Simulation summary

monoclinic K2Li2ThS4 (C2/m)
functional: DD-RSH-CAM
calculated maximum bandgap in the neighbourhood of the Fermi energy: 4.316 eV
calculated ε(lowest unoccupied) − ε(highest occupied): 4.316 eV

rhombohedral ScZn3InO6 (R3m), neutral vacancy on the Zn sublattice (VZn) (site 3 of 3), 33 atoms per supercell, pure elements as reference
functional: SevenNet-l3i5 (machine-learned potential)
remark: doubtful: the cell, or its vacuum, may be too small for this result
formation energy: 4.40 eV

Ag9Cu (P4/mmm), (101) surface, 8.5 Å film
functional: HSE06
vacuum work function: 4.04 eV

(001) monoclinic Co2SnGe surface (P2_1/c), slab thickness = 8.1 Å
functional: HISS
remark: doubtful: it includes the strain energy of another functional's geometry
surface energy σ: 2.15 J m⁻²

trigonal Mg3Cd3S2Se4 (P3m1), Al replacing Cd (AlCd) (next to 3 S and 1 Se), sublattice concentration 1/12
functional: PET-OMat-S (machine-learned potential)
energy of substitution: -0.01 eV

rhombohedral Pd2AgB (R3m)
functional: PBEsol
density of states within about 0.4 eV of the Fermi energy: 0.260 states/eV per atom

(001) tetragonal PtAu surface (P4/nmm), slab thickness = 8.1 Å
functional: WC
calculated bandgap: 0.00 eV
measured: bulk Au0.5Pt0.5 (alloy): band gap 0 eV (metallic, no gap)

CaZnAsCl, 2D form
functional: HSE06
electron affinity (EA): 3.47 eV

tetragonal NpAsSe (P4/nmm), neutral vacancy on the Se sublattice (VSe), 24 atoms per supercell, pure elements as reference
functional: PBEsol
formation energy: 3.70 eV

CoPt2Cu4 (Immm), (010) surface, 5.4 Å film
functional: r2SCAN
vacuum work function: 4.91 eV

BaGa3, (10-11) slab, ~7 Å thick
functional: SOGGA
vacuum work function: 3.41 eV

Mg2NbRh4In (P4/mmm), neutral Rh vacancy, 32-atom cell
functional: SOGGA
density of states within about 0.4 eV of the Fermi energy: 0.397 states/eV per atom